Calculated properties

Crystal & Case & Method & Remark & Activation energy relative to the separately adsorbed reactants [eV] \\
\hline
acac(ads) + CH$_{3}$CH$_{2}$OH(ads) → Hacac(ads) + CH$_{3}$CH$_{2}$O(ads) on Ru(0001) & Hacac: acetylacetone (enol), acac: acetylacetonate & rev-vdW-DF2 & this method missed its lab check & 0.08 \\